Computed values

α-cristobalite SiO₂(101) surface with 4.9 single silanol groups per nm², gain peak (mostly the O-H stretch of hydrogen-bonded OH bonded to Si) in the infrared difference spectrum (after less before, reacting groups only, field normal to the surface, 20 cm-1 line width) of the step Hf-O-H* + Hf(NMe2)4 → Hf-O-Hf(NMe2)3* + HNMe2 (earlier: HfCl4 binds at O-H and loses Cl as HCl, then H2O replaces the grafted group's Cl with OH, releasing HCl (three times)), 1.6 nm² surface cell; r²SCAN+rVV10 (remark: not checked against measurements; the product may have lower forms); infrared intensity gained (per cell, as that of one line of the same height): 1200 km/mol
(2×2)-O/Ru(0001), 0.25 ML in hcp hollow sites, gain peak (mostly the C-C stretch of CH bonded to two C and Pt) in the infrared difference spectrum (after less before, reacting groups only, field normal to the surface, 20 cm-1 line width) of the step Pt(MeCp)Me3 → C9H15Pt* + H* (Pt(MeCp)Me3 dissociates at a C-H bond of the ring's methyl), 1.0 nm² surface cell; r²SCAN+rVV10 (remark: not checked against measurements; the product may have lower forms); infrared intensity gained (per cell, as that of one line of the same height): 5.0 km/mol
adsorbate-free Si₀.₅Ge₀.₅(001)-2×1, gain peak (mostly the Si-H stretch of SiH bonded to two Ge and Si) in the infrared difference spectrum (after less before, reacting groups only, field normal to the surface, 20 cm-1 line width) of the step BH3(g) → BH2* + H* (at the two atoms of one dimer (bare Si and bare Si)), 2.5 nm² surface cell; r²SCAN+rVV10 (remark: not checked against measurements; the product may have lower forms); infrared intensity gained (per cell, as that of one line of the same height): 7.7 km/mol
diamond(111) with each topmost C atom bonded to one H atom, gain peak (mostly the rock of CH3 bonded to N; the 2nd highest in wavenumber of 3 such) in the infrared difference spectrum (after less before, reacting groups only, field normal to the surface, 20 cm-1 line width) of the step C-H* + Hf(NMe2)4 → C-Hf(NMe2)3* + HNMe2, 0.9 nm² surface cell; r²SCAN+rVV10 (remark: not checked against measurements; the product may have lower forms); infrared intensity gained (per cell, as that of one line of the same height): 9.9 km/mol
bare InAs(110), gain peak (mostly the C-H stretch of CH3 bonded to N; the lower in wavenumber of 2 such) in the infrared difference spectrum (after less before, reacting groups only, field normal to the surface, 20 cm-1 line width) of the step SiMe3(NMe2) → SiMe3* + NMe2*, 1.6 nm² cell; r²SCAN+rVV10 (remark: not checked against measurements; the product may have lower forms); infrared intensity gained (per cell, as that of one line of the same height): 13 km/mol
hydroxylated monoclinic HfO2(001), with 7.6 bridging OH per nm², gain peak (mostly the O-H stretch of hydrogen-bonded OH bonded to two Hf; the higher in wavenumber of 2 such) in the infrared difference spectrum (after less before, reacting groups only, field normal to the surface, 20 cm-1 line width) of the step O-H* + MoO2Cl2 → O-MoO2Cl* + HCl, 1.1 nm² cell; r²SCAN+rVV10 (remark: not checked against measurements; the product may have lower forms); infrared intensity gained (per cell, as that of one line of the same height): 2.4 km/mol
Al(111) (clean), gain peak (mostly the antisymmetric C-H stretch of CH3 bonded to N; the lower in wavenumber of 2 such) in the infrared difference spectrum (after less before, reacting groups only, field normal to the surface, 20 cm-1 line width) of the step SiMe3* → SiMe2* + Me* (earlier: SiMe3(NMe2) dissociates at its bond to NMe2), 1.1 nm² surface cell; r²SCAN+rVV10 (remark: not checked against measurements; the product may have lower forms); infrared intensity gained (per cell, as that of one line of the same height): 3.1 km/mol
Mo(110) (clean), gain peak (mostly the umbrella of CH3 bonded to Mo and Si) in the infrared difference spectrum (after less before, reacting groups only, field normal to the surface, 20 cm-1 line width) of the step SiHMe3 → SiMe3* + H*, 1.1 nm² surface cell; r²SCAN+rVV10 (remark: not checked against measurements; the product may have lower forms); infrared intensity gained (per cell, as that of one line of the same height): 2.1 km/mol